amorphous In-Ga-O with In:Ga = 1:1, O atom (neighbours Ga at 1.85 Å (which has 4 O), Ga at 1.88 Å (5 O), In at 2.21 Å (5 O); 3.9 Å from the defect) at an O vacancy (charge +2; the missing O was bonded to 2 In and 1 Ga; nearest metals In at 2.1 Å, In at 2.7 Å, Ga at 3.0 Å, Ga at 3.0 Å and Ga at 3.2 Å) by r2SCAN (remark: such values missed their lab check; a learned potential made the glass; includes a lasting rearrangement of the glass) => quadrupole coupling C_Q of ¹⁷O -3.85 MHz, field-gradient asymmetry η 0.70
shorted thin-film capacitor of wurtzite-structured Ga0.67Sc0.33N(0001) with Ti-terminated TiC(111) as top and bottom electrodes, 8 cation planes thick, ordered alloy with zigzag chains of the rarer cation, rock-salt TiC strained to fit the film, single domain, at the interface that the polarization points away from by r²SCAN+rVV10 (remark: not checked against measurements; the electrode is strained by up to 6.3%; an interface reacted) => areal density of contacts from the film's Sc to the electrode's Ti 10.6 per nm², shortest length of contacts from the film's Sc to the electrode's Ti 2.97 Å, mean length of contacts from the film's Sc to the electrode's Ti 3.01 Å
OH-functionalized amorphous SiO2 (4.1 groups/nm²), reaction O-H* + O-Pd(hfac)* → (O)2Pd* + Hhfac (later ligand exchange; following O-H* + Pd(hfac)2 → O-Pd(hfac)* + Hhfac; the grafted Pd is bonded to one O and one OH of the surface), cell area 1.45 nm² by rev-vdW-DF2//r²SCAN+rVV10 (remark: not checked against measurements; one patch of a glass that a learned potential made) => reaction energy (to the separated products, at the best site found) 2.63 eV
zinc blende Al0.75Sc0.25N co-doped with 2.08% Zn and 2.08% Zr on the cation sites, unstressed, disorder represented by a single Al34Sc12ZrZnN48 quasirandom cell by LDA (remark: not checked against measurements) => lattice constant a 4.474 Å
wurtzite ZnO co-doped with Na (16.7% of cation sites) and Y (16.7% of cation sites), unstressed, disorder represented by a single Zn32Na8Y8O48 quasirandom cell by HSE06 on r²SCAN+rVV10 geometries (remark: this method missed its lab check) => calculated band gap (counting any defect levels) 2.67 eV
MoS2/WS2/WS2 van der Waals heterostructure (bottom/middle/top) in the AbA/BaB/AcA configuration, sites labeled bottom to top, uppercase for anions and lowercase for cations, strained to the same lattice parameter by rev-vdW-DF2 (remark: not checked against measurements; this method probably binds layers somewhat too strongly) => interlayer binding energy (per interface) 22.56 meV/Å²
the aqueous cleavage of the Si-Si bond of SiF3-SiH2CH3 (a cluster model of carbon-doped silicon) by water, 3 further explicit waters, in pure water, associative path by ωB97M-V/C-PCM//B3LYP-D4 (remark: this method missed its lab check; the change with temperature is unreliable; a lower path may exist) => log10 of the Eyring rate per bond in s⁻¹ (80 °C, in pure water) -9.0, log10 of the Eyring rate per bond in s⁻¹ (160 °C, in pure water) -6.5
a-InGaZnO (In:Ga:Zn = 3:1:1), O atom (neighbours Ga at 1.91 Å (which has 4 O), In at 2.08 Å (4 O), In at 2.22 Å (5 O), In at 2.38 Å (6 O); 2.84 Å from the defect) at an O vacancy holding one H (charge +1; as H on metal; the missing O was bonded to 4 In; nearest metals In at 2.1 Å, In at 2.2 Å, In at 2.6 Å, In at 2.6 Å and In at 3.7 Å) by r2SCAN (remark: not checked against measurements; a learned potential made the glass; without the cell's charged background, about 0.2 eV higher per unit of positive charge; with the core hole its sign may differ) => initial-state O 1s binding-energy shift (relative to its element's mean in the defect-free film) 0.83 eV, initial-state O 1s binding-energy shift (relative to the same atom without the defect) 0.39 eV
clean (111) surface of rhodium, surface Rh atom (bonded to 9 Rh, and to 2 C of the adsorbate; 0.2 Å above the adsorbate-free surface's top heavy atom) beside the adsorbed product of the step Et* → CH2=CH2* + H* (earlier: Et is adsorbed alone), 1.01 nm⁻² coverage by r²SCAN+rVV10 (remark: the product may have lower forms) => shortest bond length Rh-Rh 2.69 Å, longest bond length Rh-Rh 2.83 Å, bond length Rh-C (to the adsorbate) 2.15 Å
InAl3P4 in P-43m, Ba on Al's site, an ordered alloy by DD-RSH-CAM => distance from the Ba atom to its nearest neighbour, P (charge +2) 2.97 Å, displacement of the Ba atom from the lattice site (charge +2) 0.81 Å, distance from the Ba atom to its nearest neighbour, P (charge +1) 2.90 Å, displacement of the Ba atom from the lattice site (charge +1) 0.81 Å, distance from the Ba atom to its nearest neighbour, P (charge 0) 2.88 Å, displacement of the Ba atom from the lattice site (charge 0) 0.75 Å
AlN in the flat-layer P6_3/mmc-type hexagonal structure (planarity imposed), with Mg on 8.33% and Zr on 8.33% of cation sites, Al40Mg4Zr4N48 SQS supercell, one configuration, coherent with wurtzite (0001) at +1% biaxial strain by r2SCAN (remark: not checked against measurements) => lattice constant a 3.210 Å, lattice constant c 4.451 Å
Ni2Si in Pnma, Al migration by the vacancy mechanism, on Ni's site, paired with a vacancy of Ni, axes b < a < c by r2SCAN (remark: this method missed its lab check) => activation energy of diffusion at a fixed vacancy concentration 1.19 eV